Mg4Zn3O7 in R-3m (R-3m order with 29% unlike pairs) was studied in MACE-MPA-0+D3(BJ) (machine-learned potential), where its energy relative to the R-3m order with 14% unlike pairs equals 0.484 meV/atom.